Calculations on the (100) surface of Nb5Se4 (I4/m) (ending in Se over Nb) with DFT (r2SCAN) yield an outward displacement of the outermost Se atoms relative to the slab centre of 0.41 angstrom.
With hybrid DFT (HSE06), we obtain for the (10-10) surface plane of V2Ca4O9 (No. 165) (2 Ca termination above O, from the bulk band edges) a conduction band minimum below the vacuum level of 0.75 eV.
With DFT (r2SCAN), we obtain for the (101) surface plane of RuPuB2 (No. 62) (Ru termination above 2 Pu) a sphere-integrated magnetisation of the outermost plutonium atoms of 4.77 μ_B.
With DFT (r2SCAN), we obtain for the (100) surface plane of IrVTi2 (No. 40) (a half layer of Ti termination above TiVIr) an outward displacement of the outermost Ti atoms relative to the slab centre of 0.03 angstrom.
Calculations on F on O's site in La2YRhO6 (P21/c) (site 4e at 0.15 0.04 0.26) with hybrid DFT (HSE06) yield an ε(+1/0) − E_v of 2.02 eV, a donor ionization energy (+1/0) of 1.61 eV, an acceptor ionization energy (0/−1) of 3.09 eV and an E_c − ε(0/−1) of 0.54 eV.
Calculations on the (001) surface plane of Fe2NdSi2 (No. 139) (a half layer of Nd termination above Si) with DFT (r2SCAN) yield a WF of 2.17 eV.
With r2SCAN+U, we obtain for the (110) surface plane of V3Sr2O8 (No. 12) (O termination above O and SrV) a specific surface energy of 0.72 J/m².
Calculations on the (100) surface plane of ZnHgSe2 (No. 33) (ZnHgSe2 termination above ZnHgSe2, from the bulk band edges) with r2SCAN+rVV10 yield an E_vac − E_VBM of 5.73 eV.
Calculations on wurtz-stannite HgCu2SiSe4 with DFT (r2SCAN) yield an average volume per atom of 22.5 Å3/atom.
Calculations on a native copper interstitial (Cu_i) in CuMgP (No. 62) (growth conditions giving the lowest defect formation energy) with r2SCAN with HSE06 band edges yield a formation energy with the Fermi level at midgap of 2.06 eV.
Calculations on P on Si's site next to Ti on Hf's site in HfSiO4 (I41/amd) with DFT (r2SCAN) yield an ε(+1/0) − E_v of 3.00 eV, an acceptor ionization energy (0/−1) of 5.13 eV, an ε(−1/−2) − E_v of 4.99 eV and an ε(−2/−3) − E_v of 5.61 eV.
Calculations on a substitutionally disordered alloy of NixMg1−xWO4 (x = 0.875) (No. 13) with r2SCAN+U yield a mean Ni–O NN distance of 2.07 angstrom and a mean Mg–O NN distance of 2.08 angstrom.